{"formula": "monoclinic hafnium oxide", "case": "Rh_{Hf}, charge +1, spin 1, about C1 symmetry, nucleus: O with 1 Rh at 1.90 Å and 2 Hf at 2.12 Å, 1.9 Å from the atom with the most spin", "xc": "r2SCAN on HSE06 geometries", "¹⁷O quadrupole coupling constant [MHz]": -6.24, "∫(ρ↑ − ρ↓) dV over the atom's Voronoi cell [electrons]": 0.109}
{"formula": "α-alumina", "case": "Cu_{i}-Ga_{Al} associate, charge +2, spin 1/2, about C1 symmetry, nucleus: O with 4 Al at 1.89 to 2.07 Å and 1 Cu at 2.04 Å, 2.04 Å from the atom with the most spin", "xc": "r2SCAN on HSE06 geometries", "¹⁷O quadrupole coupling constant [MHz]": 2.11, "∫(ρ↑ − ρ↓) dV over the atom's Voronoi cell [electrons]": 0.018}